rutile SnO2 (P42/mnm), (001) surface, 4.9 Å film by DFT-PBE => valence band maximum below the vacuum level 6.2 eV [observed: SnO2 (P42/mnm): ionisation energy = 8.6 eV]
ordered Mg0.5Zn0.5O (R-3m), (11-20) slab, slab thickness = 7.5 Å by DFT-PBE (remark: doubtful: it includes the strain energy of another functional's geometry) => specific surface energy 2.0 J m-2
In2GaAlO6 (P-6m2) by mBJ => calculated max. energy gap near EF 3.597 eV, calculated HOMO-LUMO energy gap ΔEHL 3.597 eV
NbWMoSi6 (Fmm2), (100) surface, 6.8 Å film by DFT-PBEsol => specific surface energy 2.4 J m-2
ordered Ca2Si0.5Ge0.5 (P4/mmm) by DFT-PBEsol => a-axis length 5.031 Å, lattice parameter c 7.107 Å, mass density 2.410 g cm⁻³, average nearest-neighbour interatomic distance 3.078 Å, shortest interatomic distance 3.077 Å
ordered Hf0.5Ti0.5B2 (P6/mmm), neutral vacant titanium site, supercell size: 24 atoms by optB86b-vdW => electronic density of states near the Fermi level (within about 0.4 eV) 0.177 states/eV per atom
Ca2Si3B (R32) by PET-MAD-S 1.6 (machine-learned potential) => bulk elastic modulus 76 GPa
gallium(II) selenide (C2/m), two-dimensional (2D) nanosheet, N = 3 layers by r2SCAN+D3(BJ) => electron band mass 0.36 m₀
ZrTiAs2Br2 (P2/m) by optB86b-vdW => electronic density of states near the Fermi level (within about 0.2 eV) 0.423 states/eV per atom
ordered Ge0.25Si0.75O2 (C2), antimony at the silicon position (site 1 of 2), 1 in every 12 substituted by optB88-vdW (remark: doubtful: it includes the strain energy of another functional's geometry) => ΔE_sub 6.9 eV
ordered Hf0.5Ti0.5MoSi2 (C2/m), (100) slab, slab thickness = 18.8 Å by DFT-r2SCAN => calculated band gap Eg 0.0 eV
LaCuGe (P63/mmc) by DFT-PBEsol (remark: doubtful) => electronic density of states near the Fermi level (within about 0.2 eV) 0.279 states/eV per atom
TiNiSi2 (Pmn21), (100) slab, slab thickness = 5.7 Å by DFT-PBEsol => work function Φ 4.5 eV
Nb2Se3 (P-1) by DFT-PBE => electronic density of states near the Fermi level (within about 0.4 eV) 0.484 states/eV per atom
ordered Cd0.75Hg0.25S0.25Te0.75 (Pm), arsenic at the tellurium position (site 2 of 3), 1 in every 12 substituted by DFT-PBEsol => calculated HOMO-LUMO energy gap ΔEHL 0.000 eV
HfTa2C3 (I4/mmm) by DFT-PBEsol (remark: without LO-TO splitting) => highest optical phonon frequency at Γ 658 cm^-1